DFT results

Ru₂Si (ruthenium silicide) [Pnma, no. 62], J ⟂ [100] within the (011) surface plane, single crystal, Fuchs-Sondheimer-type diffuse surfaces with p = 0
functional: r2SCAN + a Boltzmann size-effect model
remark: not checked against measurements; its bulk resistivity comes from a calculation that missed its lab check
thin-film resistivity at 295 K (5 nm thick): 57.9 μΩ cm
thin-film resistivity at 295 K (10 nm thick): 49.6 μΩ cm
thin-film resistivity at 295 K (20 nm thick): 45.5 μΩ cm

intermetallic Pd₂Be [I4/mmm, no. 139], (101) single crystal, transport along [010], fully diffuse surface scattering (p = 0)
functional: r2SCAN + a Boltzmann size-effect model
remark: not checked against measurements; its bulk resistivity comes from a calculation that missed its lab check
thin-film resistivity at 295 K (5 nm thick): 8.88 μΩ cm
thin-film resistivity at 295 K (10 nm thick): 6.16 μΩ cm
thin-film resistivity at 295 K (20 nm thick): 4.60 μΩ cm

tetragonal WSi₂ [I4/mmm, no. 139], J ⟂ [11̄0] within the (111) surface plane, single crystal, Fuchs-Sondheimer-type diffuse surfaces with p = 0
functional: r2SCAN + a Boltzmann size-effect model
remark: not checked against measurements; its bulk resistivity comes from a calculation that missed its lab check
thin-film resistivity at 295 K (5 nm thick): 43.4 μΩ cm
thin-film resistivity at 295 K (10 nm thick): 27.7 μΩ cm
thin-film resistivity at 295 K (20 nm thick): 18.8 μΩ cm

Hf₂Si (hafnium silicide) [I4/mcm, no. 140], J ⟂ [111̄] within the (101) surface plane, single crystal, Fuchs-Sondheimer-type diffuse surfaces with p = 0
functional: r2SCAN + a Boltzmann size-effect model
remark: not checked against measurements; its bulk resistivity comes from a calculation that missed its lab check
thin-film resistivity at 295 K (5 nm thick): 67.0 μΩ cm
thin-film resistivity at 295 K (10 nm thick): 49.3 μΩ cm
thin-film resistivity at 295 K (20 nm thick): 39.7 μΩ cm

intermetallic TiPt₈ [I4/mmm, no. 139], (101) single crystal, transport along [111̄], fully diffuse surface scattering (p = 0)
functional: r2SCAN + a Boltzmann size-effect model
remark: not checked against measurements; its bulk resistivity comes from a calculation that missed its lab check
thin-film resistivity at 295 K (5 nm thick): 21.7 μΩ cm
thin-film resistivity at 295 K (10 nm thick): 17.2 μΩ cm
thin-film resistivity at 295 K (20 nm thick): 14.8 μΩ cm